r²SCAN+rVV10 run on KMo3S3 in P63/m finished: g(EF) = 0.007 per eV per atom